Computed values

## alpha-Sr3(PO4)2 (space group R-3m), S on O's site, site 6c at 0 0 0.33
r²SCAN with HSE06 band edges results
ε(2+/0) − Ev: 1.57 eV
Ec − ε(2+/0): 5.87 eV
ε(0/2-) − Ev: 6.30 eV
Ec − ε(0/2-): 1.14 eV

## Mg4Sb2O9 (space group P-3c1), Fe_Mg, Wyckoff 4d, x = 1/3, y = 2/3, z = 0.31
HSE06 hybrid DFT results
ε(2+/+) − Ev: 0.02 eV
Ec − ε(2+/+): 4.81 eV
ε(+/0) − Ev: 3.02 eV
Ec − ε(+/0): 1.81 eV

## C6H5Cu2N5 (space group P21/c), V_N, Wyckoff 4e, x = 0.36, y = 0.67, z = 0.88
HSE06 hybrid DFT results
ε(0/-) − Ev: 2.23 eV
Ec − ε(0/-): 0.77 eV

## Ba4Sn3O10 (space group I4/mmm), Ba_Sn, 2a position with (x, y, z) = (0, 0, 0)
r²SCAN with HSE06 band edges results
remark: further charges may be stable
ε(-/2-) − Ev: 1.49 eV
Ec − ε(-/2-): 1.64 eV

## Sr2Zr3O8 (space group C2/m), Li_Sr
HSE06 hybrid DFT results
remark: further charges may be stable
ε(+/-) − Ev: 0.94 eV
Ec − ε(+/-): 4.57 eV

## PdSeO4 (space group C2/c), Nd on Pd's site
HSE06 hybrid DFT results
remark: 4f levels left out
ε(+/-) − Ev: 1.99 eV
Ec − ε(+/-): 1.31 eV

## Sc2GeTe4 (space group C2/m), H_i
HSE06 hybrid DFT results
ε(+/-) − Ev: 0.32 eV
Ec − ε(+/-): 0.48 eV

## zinc blende SiGe, V_Ge, ordered alloy
HSE06 hybrid DFT results
remark: v_Ge(0) can rearrange into a lower defect; v_Ge(-1) can rearrange into a lower defect
ε(0/-) − Ev: 0.52 eV
Ec − ε(0/-): 0.57 eV

## beta-Si3N4, (C_Si–Hf_Si) defect complex
r2SCAN meta-GGA results
remark: some electrons of C_Si–Hf_Si(-4) may be the host's own; C_Si–Hf_Si(-4) may not be converged
ε(3-/4-) − Ev: 4.82 eV

## MgGeN2 (space group Cm), Ge_Mg, 2a position with (x, y, z) = (0, 0, 0)
DD-RSH-CAM results
remark: further charges may be stable
ε(2+/+) − Ev: 3.02 eV
Ec − ε(2+/+): 0.37 eV

## HoAsO4 (space group I41/amd), H_i
HSE06 hybrid DFT results
remark: 4f levels left out
ε(+/-) − Ev: 4.18 eV
Ec − ε(+/-): 1.89 eV

## m-HfO2, (Mg_Hf–H_i) defect complex
HSE06 hybrid DFT results
remark: the host may rearrange around Mg_Hf–H_i(+1)
ε(+/-) − Ev: 1.01 eV
Ec − ε(+/-): 4.67 eV

## beta-HfMo2O8 (space group C2/c), interstitial Hf
r²SCAN with HSE06 band edges results
ε(+/0) − Ev: 3.48 eV
Ec − ε(+/0): 0.90 eV
ε(0/-) − Ev: 3.90 eV
Ec − ε(0/-): 0.48 eV
ε(-/2-) − Ev: 4.13 eV
Ec − ε(-/2-): 0.25 eV

## wurtzite AlN, (Ca_Al–Zr_Al) defect complex
HSE06 hybrid DFT results
remark: at or just beyond a band edge in HSE06
ε(-/2-) − Ev: 5.62 eV
Ec − ε(-/2-): -0.02 eV

## 4H-SiC, Mg_Si
r2SCAN meta-GGA results
ε(+/0) − Ev: 0.02 eV
ε(0/-) − Ev: 0.43 eV
ε(-/2-) − Ev: 0.88 eV

## La3CuO2S3 (space group Pnma), Cu vacancy
HSE06 hybrid DFT results
remark: further charges may be stable
ε(0/-) − Ev: 0.02 eV
Ec − ε(0/-): 1.81 eV

## hexagonal La2O3 (space group P-3m1), (Al_La–O_i) defect complex
PBE0 results
remark: the host may rearrange around Al_La–O_i(+2)
ε(2+/+) − Ev: 1.46 eV

## AgNiSbS3 (space group P212121), Ni vacancy
r²SCAN with HSE06 band edges results
remark: further charges may be stable
ε(2+/0) − Ev: 0.06 eV
Ec − ε(2+/0): 1.67 eV
ε(0/2-) − Ev: 0.80 eV
Ec − ε(0/2-): 0.92 eV

## CuZnGaSe3 (space group Cm), H_i
r²SCAN with HSE06 band edges results
ε(+/-) − Ev: 0.84 eV
Ec − ε(+/-): 0.35 eV

## YAgSnS3 (space group Pnma), V_S, Wyckoff site 4c, atomic coordinates 0.39, 0.25, 0.05
r²SCAN with HSE06 band edges results
remark: further charges may be stable
ε(2+/0) − Ev: 1.09 eV
Ec − ε(2+/0): 0.72 eV

## MgGa2SnAs4 (space group I-42m), Li_Mg
r²SCAN+rVV10 with HSE06 band edges results
ε(0/-) − Ev: 0.03 eV
Ec − ε(0/-): 1.14 eV

## Cu2ZnSiTeS3 (space group Cm), Pm_Cu
r²SCAN with HSE06 band edges results
remark: further charges may be stable; 4f levels left out
ε(2+/+) − Ev: 1.06 eV
Ec − ε(2+/+): 0.79 eV
ε(+/0) − Ev: 1.57 eV
Ec − ε(+/0): 0.28 eV

## CaMg3GeN4 (space group Cm), Li_Ca
HSE06 hybrid DFT results
remark: further charges may be stable
ε(0/-) − Ev: 0.47 eV
Ec − ε(0/-): 1.85 eV

## La2Pd2O5 (space group P42/m), H_i
r²SCAN with HSE06 band edges results
ε(+/-) − Ev: 2.31 eV
Ec − ε(+/-): 0.56 eV

## LuBi(BO3)2 (space group R-3), V_B
r²SCAN with HSE06 band edges results
ε(3+/2+) − Ev: 0.16 eV
Ec − ε(3+/2+): 5.09 eV
ε(2+/+) − Ev: 0.71 eV
Ec − ε(2+/+): 4.54 eV
ε(+/0) − Ev: 1.43 eV
Ec − ε(+/0): 3.82 eV

## Er2MgSe4 spinel, Br_Se
HSE06 hybrid DFT results
remark: 4f levels left out
ε(+/0) − Ev: 2.15 eV
Ec − ε(+/0): 0.03 eV

## chalcopyrite AgAlS2 (space group I-42d), S_Al
HSE06 hybrid DFT results
ε(+/0) − Ev: 0.49 eV
Ec − ε(+/0): 2.66 eV
ε(0/-) − Ev: 1.37 eV
Ec − ε(0/-): 1.79 eV
ε(-/3-) − Ev: 2.53 eV
Ec − ε(-/3-): 0.62 eV

## K4B10O15(OH)4 (space group C2/c), O_i
r²SCAN with HSE06 band edges results
ε(0/-) − Ev: 2.42 eV
Ec − ε(0/-): 4.59 eV
ε(-/2-) − Ev: 3.45 eV
Ec − ε(-/2-): 3.56 eV

## ZnTe (space group F-43m), Cl on Te's site next to interstitial H
r2SCAN meta-GGA results
ε(2+/0) − Ev: 0.09 eV

## orthorhombic BaF2, Cl_F, Wyckoff site 4c, atomic coordinates 0.47, 0.25, 0.83
HSE06 hybrid DFT results
ε(2+/0) − Ev: 1.51 eV
Ec − ε(2+/0): 7.61 eV

## cubic Y2O3 (space group Ia-3), H_i
r2SCAN meta-GGA results
ε(+/-) − Ev: 2.67 eV

## BeO (space group P42/mnm), Cu on Be's site
r²SCAN with HSE06 band edges results
remark: further charges may be stable
ε(+/0) − Ev: 1.61 eV
Ec − ε(+/0): 7.53 eV
ε(0/-) − Ev: 4.14 eV
Ec − ε(0/-): 5.00 eV
ε(-/3-) − Ev: 8.42 eV
Ec − ε(-/3-): 0.72 eV